First-principles data

compound  case  method  remark  result
amorphous InGaZnO_x (In/Ga/Zn molar ratio 5/1/6)  Zn atom (bonded to 4 O; 2.45 Å from the defect) at interstitial H (charge -1; as a hydroxyl; nearest metals Zn at 2.4 Å, In at 2.4 Å, Zn at 2.4 Å, In at 2.5 Å and Zn at 2.9 Å)  r2SCAN meta-GGA  such values missed their lab check; a learned potential made the glass; the structure isn't a minimum in HSE06; it may ionize in a larger cell; metals trap two of the electrons, and in HSE06 such forms are almost never as stable as charge +1  ⁶⁷Zn C_Q 27.2 MHz; quadrupolar asymmetry 0.67
amorphous InGaZnO_x (In/Ga/Zn molar ratio 5/1/3)  Zn atom (bonded to 5 O; 3.47 Å from the defect) at an O vacancy holding one H (charge +1; as H on metal; the missing O was bonded to 2 In and 2 Zn; nearest metals Zn at 1.8 Å, In at 2.2 Å, In at 2.2 Å, Zn at 2.9 Å and Zn at 3.5 Å)  HSE06 on r²SCAN geometries  such values missed their lab check; a learned potential made the glass  ⁶⁷Zn C_Q -15.8 MHz
low-density amorphous InGaZnO4 (4.75 g/cm³)  Zn atom (bonded to 4 O; 3.41 Å from the defect) at an O vacancy holding two H (charge 0; as two H on metals; the missing O was bonded to 1 In and 3 Zn; nearest metals Zn at 1.8 Å, In at 1.9 Å, Zn at 2.0 Å, Zn at 3.2 Å and Zn at 3.2 Å)  r2SCAN meta-GGA  such values missed their lab check; a learned potential made the glass; includes a lasting rearrangement of the glass  ⁶⁷Zn C_Q 27.0 MHz; quadrupolar asymmetry 0.72
amorphous ternary oxide containing gallium and zinc in a mole ratio of 1 to 2  Zn atom (bonded to 4 O; 3.32 Å from the defect) at an O vacancy holding one H (charge -1; as H on metal; the missing O was bonded to 3 Ga; nearest metals Ga at 1.5 Å, Ga at 1.9 Å, Ga at 2.0 Å, Zn at 2.5 Å and Zn at 3.4 Å)  r2SCAN meta-GGA  such values missed their lab check; a learned potential made the glass; it may ionize in a larger cell; metals trap two of the electrons, and in HSE06 such forms are almost never as stable as charge +1  ⁶⁷Zn C_Q 17.3 MHz; quadrupolar asymmetry 0.42
amorphous ternary oxide containing indium and zinc in a mole ratio of 1 to 5  Zn atom (bonded to 5 O; to 4 O without the defect; 2.76 Å from the defect) at interstitial H (charge -1; as a hydroxyl; nearest metals Zn at 2.0 Å, Zn at 2.3 Å, Zn at 2.5 Å, Zn at 2.5 Å and Zn at 2.8 Å)  LAK on r²SCAN geometries  such values missed their lab check; a learned potential made the glass; it may ionize in a larger cell; metals trap two of the electrons, and in HSE06 such forms are almost never as stable as charge +1  ⁶⁷Zn C_Q 17.3 MHz
amorphous ternary oxide containing indium and zinc in a mole ratio of 1 to 3  Zn atom (bonded to 4 O; 2.95 Å from the defect) at interstitial H (charge -1; as a hydroxyl; nearest metals Zn at 2.5 Å, In at 2.5 Å, Zn at 2.6 Å, In at 2.7 Å and Zn at 2.7 Å)  r2SCAN meta-GGA  such values missed their lab check; a learned potential made the glass; it may ionize in a larger cell; metals trap two of the electrons, and in HSE06 such forms are almost never as stable as charge +1  ⁶⁷Zn C_Q 27.5 MHz; quadrupolar asymmetry 0.33
amorphous ternary oxide containing indium and zinc in a mole ratio of 1 to 2  Zn atom (bonded to 3 O; to 4 O without the defect; 1.64 Å from the defect) at an O vacancy (charge 0; the missing O was bonded to 2 In and 1 Zn; nearest metals In at 1.6 Å, Zn at 1.6 Å, In at 2.1 Å, Zn at 2.9 Å and Zn at 3.2 Å)  r2SCAN meta-GGA  such values missed their lab check; a learned potential made the glass  ⁶⁷Zn C_Q -10.5 MHz; quadrupolar asymmetry 0.39
amorphous InGaZnO_x (In/Ga/Zn molar ratio 1/4/1)  Zn atom (bonded to 4 O; to 5 O without the defect; 3.51 Å from the defect) at an O vacancy (charge +2; the missing O was bonded to 2 Ga and 1 Zn; nearest metals Zn at 2.0 Å, Ga at 2.4 Å, Ga at 3.0 Å, Zn at 3.5 Å and In at 3.6 Å)  r2SCAN meta-GGA  such values missed their lab check; a learned potential made the glass  ⁶⁷Zn C_Q 32.7 MHz; quadrupolar asymmetry 0.61
amorphous ternary oxide containing indium and zinc in a mole ratio of 1 to 1  Zn atom (neighbours O at 1.97, 1.98, 2.02 and 2.10 Å; nearest metal Zn at 2.95 Å; 2.08 Å from the defect) at an O vacancy (charge +2; the missing O was bonded to 2 In and 2 Zn; nearest metals Zn at 2.1 Å, In at 2.3 Å, Zn at 2.5 Å, In at 3.0 Å and In at 3.6 Å)  r2SCAN meta-GGA  such values missed their lab check; a learned potential made the glass; includes a lasting rearrangement of the glass  ⁶⁷Zn C_Q 26.1 MHz; quadrupolar asymmetry 0.32
amorphous In-Ga-Zn oxide (In:Ga:Zn = 1:3:2)  Zn atom (neighbours O at 1.93, 1.97, 2.04 and 2.16 Å; nearest metal Zn at 2.68 Å; 3.68 Å from the defect) at interstitial H (charge +1; as a hydroxyl; nearest metals Ga at 2.4 Å, In at 2.6 Å, Ga at 2.7 Å, Zn at 2.9 Å and Ga at 3.2 Å)  HSE06 on r²SCAN geometries  such values missed their lab check; a learned potential made the glass; the sign means little, as η is near 1  ⁶⁷Zn C_Q 22.2 MHz; quadrupolar asymmetry 0.98
amorphous ternary oxide containing gallium and zinc in a mole ratio of 1 to 1  Zn atom (bonded to 4 O; 2.65 Å from the defect) at interstitial H (charge -1; as a hydroxyl; nearest metals Zn at 2.4 Å, Zn at 2.4 Å, Zn at 2.6 Å, Zn at 2.7 Å and Zn at 3.2 Å)  HSE06 on r²SCAN geometries  such values missed their lab check; a learned potential made the glass; metals trap two of the electrons; includes a lasting rearrangement of the glass  ⁶⁷Zn C_Q 20.8 MHz
amorphous InGaZnO_x (In/Ga/Zn molar ratio 1/2/1)  Zn atom (bonded to 4 O; to 5 O without the defect; 2.86 Å from the defect) at interstitial H (charge -1; as H on metal; nearest metals Ga at 1.6 Å, In at 2.1 Å, Zn at 2.9 Å, Zn at 3.4 Å and Zn at 3.4 Å)  LAK on r²SCAN geometries  such values missed their lab check; a learned potential made the glass; usually not the lowest form at this charge; includes a lasting rearrangement of the glass  ⁶⁷Zn C_Q -14.4 MHz
amorphous InGaZnO_x (In/Ga/Zn molar ratio 2/1/3)  Zn atom (bonded to 4 O; 3.55 Å from the defect) at interstitial H (charge -1; as a hydroxyl; nearest metals Zn at 2.5 Å, In at 2.7 Å, Zn at 2.7 Å, Zn at 2.8 Å and In at 3.1 Å)  r2SCAN meta-GGA  such values missed their lab check; a learned potential made the glass; metals trap two of the electrons, and in HSE06 such forms are almost never as stable as charge +1; includes a lasting rearrangement of the glass  ⁶⁷Zn C_Q 13.5 MHz; quadrupolar asymmetry 0.42
amorphous Ga-Zn oxide (Ga:Zn = 1:5)  Zn atom (bonded to 4 O at 1.94 to 2.13 Å) (the higher in coupling of 2 such), defect-free, quenched sample 3  r2SCAN meta-GGA  such values missed their lab check; a learned potential made the glass  ⁶⁷Zn C_Q 39.0 MHz; quadrupolar asymmetry 0.46
amorphous ternary oxide containing gallium and zinc in a mole ratio of 2 to 1  Zn atom (bonded to 4 O; 3.73 Å from the defect) at an O vacancy (charge +2; the missing O was bonded to 2 Ga and 1 Zn; nearest metals Zn at 2.6 Å, Zn at 3.0 Å, Ga at 3.1 Å, Ga at 3.2 Å and Ga at 3.6 Å)  r2SCAN meta-GGA  such values missed their lab check; a learned potential made the glass  ⁶⁷Zn C_Q -17.8 MHz; quadrupolar asymmetry 0.71
amorphous InGaZnO_x (In/Ga/Zn molar ratio 2/1/2)  Zn atom (bonded to 4 O at 1.88 to 2.01 Å), melt-quench model no. 6, without defects  r2SCAN meta-GGA  such values missed their lab check; a learned potential made the glass  ⁶⁷Zn C_Q -18.0 MHz; quadrupolar asymmetry 0.81
amorphous ternary oxide containing indium and zinc in a mole ratio of 2 to 1  Zn atom (bonded to 4 O at 1.94 to 2.14 Å), melt-quench model no. 5, without defects  HSE06 on r²SCAN geometries  such values missed their lab check; a learned potential made the glass  ⁶⁷Zn C_Q 32.3 MHz
amorphous InGaZnO_x (In/Ga/Zn molar ratio 1/3/6)  Zn atom (bonded to 4 O; to 5 O without the defect; 2.49 Å from the defect) at an O vacancy holding two H (charge +2; as one H on metal and a hydroxyl; the missing O was bonded to 3 In and 1 Zn; nearest metals In at 2.2 Å, In at 2.4 Å, Zn at 2.5 Å, In at 3.1 Å and In at 3.2 Å)  HSE06 on r²SCAN geometries  such values missed their lab check; a learned potential made the glass  ⁶⁷Zn C_Q 22.1 MHz
amorphous InGaZnO_x (In/Ga/Zn molar ratio 2/3/1)  Zn atom (bonded to 4 O; to 5 O without the defect; 2.21 Å from the defect) at an O vacancy (charge 0; the missing O was bonded to 2 Ga and 1 Zn; nearest metals Ga at 0.9 Å, Ga at 2.0 Å, Zn at 2.2 Å, Zn at 2.9 Å and Ga at 3.2 Å)  HSE06 on r²SCAN geometries  such values missed their lab check; a learned potential made the glass; includes a lasting rearrangement of the glass  ⁶⁷Zn C_Q 11.4 MHz
amorphous InGaZnO_x (In/Ga/Zn molar ratio 1/1/2)  Zn atom (bonded to 4 O; 4.00 Å from the defect) at an O vacancy holding two H (charge +2; as one H on metal and a hydroxyl; the missing O was bonded to 2 In and 2 Zn; nearest metals Zn at 1.9 Å, In at 2.2 Å, In at 2.5 Å, Zn at 2.6 Å and Ga at 3.3 Å)  LAK on r²SCAN geometries  such values missed their lab check; a learned potential made the glass  ⁶⁷Zn C_Q 46.4 MHz
amorphous InGaZnO_x (In/Ga/Zn molar ratio 1/1/4)  Zn atom (bonded to 5 O; 2.53 Å from the defect) at interstitial H (charge +1; as a hydroxyl; nearest metals Zn at 2.4 Å, In at 2.5 Å, Zn at 2.5 Å, In at 2.6 Å and Zn at 2.7 Å)  LAK on r²SCAN geometries  such values missed their lab check; a learned potential made the glass; includes a lasting rearrangement of the glass  ⁶⁷Zn C_Q -24.4 MHz